First-principles data

compound, system, method, remark, quadrupole coupling C_Q of ¹¹⁵In [MHz], field-gradient asymmetry η
amorphous form of InGaZnO4, "In atom (bonded to 6 O; 3.02 Å from the defect) at interstitial H (charge -1; as H on metal; nearest metals Ga at 1.6 Å, Zn at 2.0 Å, Ga at 2.8 Å, In at 3.0 Å and Ga at 3.3 Å)", r²SCAN, "such values missed their lab check, which had only other elements; a learned potential made the glass; usually not the lowest form at this charge; includes a lasting rearrangement of the glass", -210, 0.66